Computed values

Task: estimate the r²SCAN+rVV10 result for Rb5KBi2 [P-6m2].
Answer: hole eff. mass (ab plane) 2.3 m_0 and hole effective mass along [001] 6.2 m_0